DFT results

compound, symmetry, method, result
Fr2TlScCl6, "Fm-3m, #225", r²SCAN, harmonic mean of the directional hole effective masses 0.725 m_e
CsZn2BO3Cl2, "R32, #155", LDA, enthalpy of formation -2.03 eV per atom
Sc10CuAu, I4/mmm, r²SCAN, atomic volume 23.1 Å³/atom
RbNaCdO2, C2/m, LDA, atomic volume 16.9 Å³/atom